DFT results

We ran r²SCAN on ZrWRh6 (P4/mmm, No. 123) and found that its states at Fermi level with spin-orbit coupling is 0.54 per eV per atom and its cohesive energy with spin-orbit coupling is 6.11 eV/atom.

We ran r²SCAN on WIr2Al8 (Immm, No. 71) and found that its states at Fermi level with spin-orbit coupling is 0.15 per eV per atom and its cohesive energy with spin-orbit coupling is 5.03 eV/atom.